Simulation summary

Calculations on a Mn substitutional on Si (MnSi) in 4H-SiC (No. 186) (4H, site Si_k, q = -2, 2S = 5, n_def = 1 × 10²⁰ cm⁻³, no phonon-carrier scattering, directional avg.) with HSE06 (partly with r2SCAN force constants) + T-matrix and Boltzmann transport (remark: the same calculation in r2SCAN missed its lab check on dopants that give free carriers; the defect's scattering is probably a little low; leaves out scattering by the defect's spin or reorientation) yield a suppression of the phonon thermal conductivity at 300 K of 53 % and an extra thermal resistivity at T = 300 K of 2.4 m K/kW.